Computed values

[r²SCAN] PbZnSe2 (space group I-42d) (remark: doubtful: it relaxed to a cell whose proportions differ from the given one's by over 8%): mean atomic volume = 27 A^3/atom